First-principles data

- Cu2O(100) with 5.6 bridging OH per nm² (a model of copper's native oxide), reaction HfCp(OMe)3 → Hf(C5H5)(OMe)2* + OMe* (with one of the surface's OH pulled off it and onto the Hf, so that the unit has no bond to the surface; HfCp(OMe)3 = (cyclopentadienyl)trimethoxohafnium), 1.43 nm² cell, gas at 10 Pa: transition-state theory on r²SCAN+rVV10 (remark: this method missed its lab check on sticking probabilities; a product has no bond to the surface, and might desorb; the product can fall back, so it assumes a further step that takes 1 s; with estimated vibrations) lg(r$_{net}$ / s⁻¹) per site, competing pathways excluded, T = 150 °C -2.1, lg(r$_{net}$ / s⁻¹) per site, competing pathways excluded, T = 250 °C -5.0, lg(r$_{net}$ / s⁻¹) per site, competing pathways excluded, T = 350 °C -7.0, lg(r$_{net}$ / s⁻¹) per site, competing pathways excluded, T = 450 °C -8.4
- alpha-quartz SiO$_2$, C at the O position, charge 0, spin 1, about C1 symmetry, nucleus: O with 2 Si at 1.60 to 1.61 Å, 2.77 Å from the atom with the most spin: DFT-HSE06 local p-channel spin population (PAW-sphere projection) 0.015 electrons
- amorphous Al2O3 with 7.2 OH per nm², reaction [C4H10N]* + MoO2Cl2 → Cl* + [C4H10N]MoO2Cl* at a full inhibitor layer of butylamine (bound by BuNH2 + OH* → C4H10N* + H2O; 3.6 per nm²), less one molecule per cell,, 1.11 nm² cell, gas at 10 Pa: transition-state theory on ωB97M-V//r²SCAN+rVV10 (remark: not checked against measurements; an unconfirmed saddle; one patch of a glass that a learned potential made; other bonds change too; the slab has a lower form; with estimated vibrations) common logarithm of the forward reaction rate coefficient (per second, from the adsorbed state) at 400 °C 2.9
- the gas-phase dissociation NbCl4(NHMe) → NbCl4 + NHMe: ωB97M-V//ωB97X-D3(BJ) (remark: not checked against measurements) bond strength (BDE, 0 K) 2.51 eV
- monoclinic Ga$_2$O$_3$, Be at the Ga position, tetrahedrally coordinated Ga site, charge state -1, free-carrier scattering neglected, defect concentration 1 × 10²⁰ cm⁻³: r²SCAN + T-matrix and Boltzmann transport (remark: this method missed its lab check on dopants that give free carriers; the defect's scattering is probably a little low; the change in the bonds probably reaches beyond the atoms calculated; the longest shear waves are probably too slow) average defect scattering rate of 1 THz phonons from the force-constant difference alone 0.052 ns⁻¹
- Ru(0001) with 4.0 F per nm² on its terrace, etch step *RuF + *F → RuF2(g) (the Ru is an adatom, and takes F from the terrace), 1.01 nm² cell: transition-state theory on rev-vdW-DF2//r²SCAN+rVV10 (remark: not checked against measurements; the products lie above the transition state) log10 k for crossing the barrier at 25 °C (k in s⁻¹) 3.6, log10 k for crossing the barrier at 250 °C (k in s⁻¹) 7.4, log10 k for crossing the barrier at 600 °C (k in s⁻¹) 9.5
- Ir adatom on free-standing 1L 1H-MoS$_2$ with a MoS6 nanopore (one Mo and all six S bonded to it absent): r²SCAN+rVV10 (remark: this method missed its lab check; the empty opening is metastable) E$_{bind}$ at the most favourable binding site, free-atom reference, positive when bound 8.32 eV, E$_f$ at the lowest-energy site (μ_Ir = bulk Ir) -0.74 eV, most favorable site energy, adatom on the perfect sheet as reference -5.12 eV
- first activated complex formed as H$_2$SO$_4$ breaks the Si–N bond of Si(NH$_2$)$_2$(OH)–NHSiH$_3$ (a cluster mimicking silicon nitride) in aqueous medium, 3 further explicit waters, etchant at 1 mol/L, its parts already together, associative path; at this point: Si-O forms and H transfer: ωB97M-V/SMD//B3LYP-D4 WBI of the Si–N bond to the leaving group 0.85, net atomic charge of the silicon centre from intrinsic atomic orbitals 1.80 e, IAO charge q(N) of the leaving atom -1.19 e, Si-O Wiberg bond order (forming bond) 0.10